Crystal  Symmetry  System  Functional  Remark  Result
PH$_{3}$ on AlN(10$\bar{1}$0) where each outermost Al holds one OH and each outermost N holds one H  -  not dissociated, surface concentration 1.08E14 cm-2  ωB97M-V//r2SCAN+rVV10  not checked against measurements; the surface is metastable, as it has a lower form  adsorption energy (negative if bound) -0.33 eV
amorphous indium gallium zinc oxide with an atomic ratio of In:Ga:Zn = 2:1:3  -  O atom (bonded to 1 Ga and 2 Zn; 2.86 Å from the defect) at an O vacancy holding two H (charge 0; as two H on metals; the missing O was bonded to 1 Ga and 3 Zn; nearest metals Zn at 1.9 Å, Zn at 2.0 Å, Zn at 2.5 Å, Ga at 3.2 Å and Zn at 3.3 Å)  HSE06 on r2SCAN geometries  such values missed their lab check; a learned potential made the glass  quadrupole coupling C_Q of ¹⁷O 5.09 MHz
OH/H-terminated Ge(100)-(2×1) (one of each per dimer, all OH on the same side of the dimer row)  -  F atom (bonded to Ge of the surface; F-surface Ge 1.80 Å) of reacted ClF3 (split into ClF (with no bond to the surface) and 2 × F (on Ge)), coverage 0.78 × 10¹⁴ cm⁻²  HSE06 ΔSCF on r2SCAN+rVV10 geometries  other products may be lower  core-level F 1s binding energy (from the vacuum level of the adsorbate-free surface, calibrated to one measured line) 689.28 eV
monoclinic HfO$_{2}$  -  Se atom occupying an O lattice site ($\mathrm{Se_{O}}$), charge +3, spin 1/2, on the O site with 3 Hf at a mean 2.08 Å, about C1 symmetry, nucleus: O with 1 Se at 1.98 Å and 3 Hf at 2.13 to 2.24 Å, 1.98 Å from the atom with the most spin  HSE  this charge is never the stable one  net p spin on the atom (in its PAW sphere) 0.071 electrons
β-Ga2O3  C2/m  Al on Ga's site next to a vacancy of O, on the Ga site with 6 O neighbours at a mean 2.00 Å and the O site with 3 Ga neighbours at a mean 1.87 Å, net spin 1 μB at charge +1 and 0 μB at charge 0, in a metastable form at charge +1  HISS  one charge is never the lowest (negative U); the pair isn't bound at some charges; the host also self-traps holes; such values missed their lab check  emission width at 0 K (hole capture at charge 0) 0.54 eV
[AsO$_{3}$(H$_{3}$SiO$_{4}$)]2- (solvent: water)  -  tetrahedral, singlet, ligand bound by 1 O, protonated at O ×3; ligand, in any protonation state: silicate  ωB97M-V/SMD//B3LYP-D4 with 12 explicit outer waters  -  total intrinsic atomic orbital charge on the outer waters -0.51 e
HfSiO$_{4}$  I4$_{1}$/amd  Cd atom occupying a Si lattice site ($\mathrm{Cd_{Si}}$)  DD-RSH-CAM  this charge state isn't settled  distance from the Cd atom to its nearest neighbour, O (charge -2) 1.98 Å; displacement of the Cd atom from the lattice site (charge -2) 0.10 Å; distance from the Cd atom to its nearest neighbour, O (charge -4) 2.09 Å; displacement of the Cd atom from the lattice site (charge -4) 0.81 Å
a-InZnO (In:Zn = 1:2)  -  O atom (bonded to 3 In and 2 Zn; 3.73 Å from the defect) at interstitial H (charge +1; as a hydroxyl; nearest metals Zn at 2.3 Å, In at 2.7 Å, Zn at 2.8 Å, In at 2.9 Å and Zn at 3.0 Å)  HSE06 on r2SCAN geometries  such values missed their lab check; a learned potential made the glass; includes a lasting rearrangement of the glass  quadrupole coupling C_Q of ¹⁷O 2.38 MHz
O vacancy near the o-Hf$_{0.5}$Zr$_{0.5}$O$_{2}$(100)/a-Al$_{2}$O$_{3}$ interface  -  3-coordinated site (all Al) in amorphous Al$_{2}$O$_{3}$, 3.4 Å away from interface 1  HSE  one site in one model; a metastable level; the defect moves or rebonds away from this site; a lower structure may be missing; this method missed its lab check; includes rebonding  vertical level above valence band of orthorhombic Hf0.5Zr0.5O2 (charge +1 to +2) 1.96 eV; mass-weighted displacement ΔQ between the charge states (+2/+1) 9.2 amu^½ Å
the reaction SiCl4* → SiCl3* + Cl* on Ni(111)  -  -  harmonic transition-state theory on r2SCAN+rVV10//rev-vdW-DF2  the same calculation in rev-vdW-DF2 missed its lab check on barriers  log10 of the forward rate constant in s⁻¹ (200 °C) 9.1; log10 of the forward rate constant in s⁻¹ (300 °C) 9.6; log10 of the forward rate constant in s⁻¹ (400 °C) 10.1; log10 of the backward rate constant in s⁻¹ (300 °C, per site at unit coverages) -7.0; log10 of the reaction probability per collision from the gas (300 °C) -1.4
NH$_{2}$/H-terminated Si(100)-(2×1) (one of each per dimer, all NH$_{2}$ on the same side of the dimer row)  -  band of the N-C stretch of CH2 bonded to C and N (mixed with the C-C stretch of CH3 bonded to C; wag of NH2 bonded to Hf and Si; the lower in wavenumber of 2 such; one mode per cell) at the reacting site after the step N-H* + Hf(NEtMe)4 → N-Hf(NEtMe)3* + HNEtMe, slab model with a cell area of 1.2 nm²  rev-vdW-DF2  the product may have lower forms  mean length of the stretching bonds 1.460 Å
SiO$_{2}$(101) (α-cristobalite, 4.9 single silanols/nm²)  -  reaction O-Si(OEt)3* + N2H4 → O-Si(OEt)2(NHNH2)* + EtOH (co-reactant's ligand exchange; following O-H* + Si(OEt)4 → O-Si(OEt)3* + EtOH; the grafted Si is bonded to one O of the surface), computational cell spanning 1.63 nm^2  transition-state theory on HSE06-D3(BJ)//r2SCAN+rVV10 with a CCSD(T) cluster correction  r2SCAN+rVV10 missed its lab check on barriers; a higher saddle may lie on the way  log10 of the rate constant of crossing the barrier in s⁻¹ (from the adsorbed state, 300 °C) -1.3; log10 of the rate constant of crossing the barrier in s⁻¹ (from the adsorbed state, 400 °C) 0.6
SnO$_{2}$ glass  -  based on 5 structures with 105 atoms each  PBE0-D3(BJ) on r2SCAN+rVV10 geometries  a learned potential made the glass  calculated median gap at Γ with tail states 2.98 eV
an NbOI2-type monolayer of TaOCl2  -  relaxed from a polar start  r²SCAN  not checked against measurements; it has no polar well  calculated band gap 1.2 eV
Mn substituting for Si at the coincidence interface of C54 TiSi2(001) with N-terminated wurtzite AlN(000-1)  -  one solute atom per 0.79 nm², matched at 4:9 surface cells, rotated by 0.1°, AlN strained by 2.5% and 1.9%, with a the shortest axis and c the longest  r²SCAN  not checked against measurements; an idealized interface, with no sites tried inside the AlN; the conductor would break within itself first; the fracture surfaces are metastable  free-surface segregation energy from a substitutional site in bulk TiSi2 (negative if bound) (solute on the TiSi2 fracture surface) -1.53 eV
substitutional silicon defect (Si_C) near the SiO$_{2}$-on-SiC interface (4H polytype, (11$\bar{2}$0) plane)  -  in 4H-SiC, d = 3.8 Å from interface 1, site CN = 4 (Si)  HSE  one site in one model; this method missed its lab check  isotropic Si-29 hyperfine coupling of the atom with the most spin (charge state +1) -0.8 MHz
monoclinic ZrO$_{2}$  -  Ni atom occupying a Zr lattice site ($\mathrm{Ni_{Zr}}$), charge +1, spin 1/2, about C1 symmetry, nucleus: O with 1 Ni at 1.85 Å and 2 Zr at 2.10 to 2.17 Å, 2.56 Å from the atom with the most spin  HSE  a lower, rearranged state exists  principal ¹⁷O hyperfine value (smallest in size) -0.50 MHz; principal ¹⁷O hyperfine value (middle in size) -1.52 MHz; principal ¹⁷O hyperfine value (largest in size) -22.9 MHz; core-polarization part of the isotropic ¹⁷O hyperfine coupling 5.52 MHz
La$_{2}$Si$_{2}$O$_{7}$ glass  -  one H2O molecule, at one cell's bottleneck, in a ring of 2 La, 4 Si and 6 O atoms, centred 1.7 Å from the nearest atom of the undisturbed glass, closest contact H to O 1.52 Å  r2SCAN+rVV10  not checked against measurements; a learned potential made the glass; for the intact gas, which may also react with the glass; a lower path may be missing; the energy may include a settling of the glass; a lower site may be missing  barrier to diffusion (highest point of the easiest path through the glass, relative to the lowest site) 1.83 eV
free-standing (101) slab of tetragonal (P42/nmc) HfO$_{2}$ with 6 cation layers  -  indexed on a 3.6 × 3.6 × 5.2 Å cell, with 2 H2O taken up on each face, doped with 1 Al for Hf and 1 interstitial H per 45 Å² cell, dopants in the outermost cation layer at the face with the lower vacuum level before doping  LDA on r2SCAN+rVV10 geometries  not checked against measurements; the doped film is only metastable; sensitive to the arrangement of H  change on doping in the vacuum-level step (face with the higher vacuum level before doping minus face with the lower vacuum level before doping) 0.30 eV
Nb$_{2}$O$_{5}$ glass  -  reaction Nb-O + H2S → Nb-SH + H-O of one molecule with one Nb-O bond, encounter complex before reaction at one typical 2.01 Å bond, first shell of attacked Nb: 5 O, of departing O: 2 Nb, angle at O 141°  r2SCAN+rVV10  a learned potential made the glass; other bonds change too  distance from the attacked Nb to the leaving O 2.02 Å; distance from the attacked Nb to the molecule's S 4.09 Å; distance from the molecule's S to the transferred H 1.34 Å; distance from the leaving O to the transferred H 4.39 Å
Zn$_{2}$SnO$_{4}$  P4$_{1}$22  Pt atom occupying a Sn lattice site ($\mathrm{Pt_{Sn}}$)  DD-RSH-CAM  spin-orbit coupling matters here, and is left out; less sure for a partly filled d or f shell; the carriers may be the host's own; a charge may not be stable; the host's gap may be too wide  transition level above valence band (+1/0) 1.59 eV; transition level below conduction band (+1/0) 3.19 eV
Si-C bond oxidation of SiF$_{3}$-CH$_{2}$SiH$_{3}$ (cluster model for SiC or SiCO) by aqueous H$_{2}$O$_{2}$  -  stepwise oxidative pathway, 1 M etchant, 3 added explicit waters  ωB97M-V/C-PCM//B3LYP-D4  this method missed its lab check  Gibbs energy of the reactant complex relative to the separated reactants (25 °C) 35.8 kJ/mol; Gibbs energy of the intermediate relative to the separated reactants (adduct, 25 °C) 59.6 kJ/mol; Gibbs energy of the product complex relative to the separated reactants (25 °C) -276.2 kJ/mol
bixbyite Y$_{2}$O$_{3}$  -  Al atom occupying an Y lattice site next to a N atom occupying an O lattice site ($\mathrm{Al_{Y}}$–$\mathrm{N_{O}}$), charge state +2, C1 symmetry  RPBE at r2SCAN's lattice  -  bond length N-O (at the defect) 1.422 Å; mean distance from Al to 3 O neighbours (for the defect's Al) 1.818 Å
outward hopping of atomic N at the Cu(100) facet  -  weakest-bound of 3 N adatoms per supercell (5.1 atoms/nm²), from its preferred site 2.15 to 4.3 Å below the surface to its preferred subsurface site in the top 2.15 Å, others still adsorbed  rev-vdW-DF2  not checked against measurements  overall barrier (without zero-point energy) 0.98 eV; zero-point correction to the barrier -0.03 eV; rate prefactor (300 °C) 8.5e+12 s⁻¹